Computed values

crystal	symmetry	case	theory	result
SnHgCu$_2$S$_4$	I$\bar{4}$2m	substitutional Cd impurity at the Cu site (Cd$_{Cu}$), 25% Cd substitution	DFT (r2SCAN)	lattice constant a 5.708 Å; cell parameter along the c axis 11.16 Å; mean distance between the dopant and its 4 nearest neighbours 2.551 Å; volume change per atom 6.501 %
Al$_3$Ni$_2$Co	P4/mmm	-	DFT (r2SCAN)	N(E) within ~0.4 eV of E$_F$ 0.422 states/eV per atom; spin polarisation near the Fermi level 9.62 %; largest on-site spin moment 0.674 μ_B